Compound  Theory  CBO (In2Se3-oct − PdS2) [eV]
bilayer with In2Se3-oct on top of PdS2  r²SCAN+rVV10 with HSE06 band edges  -1.33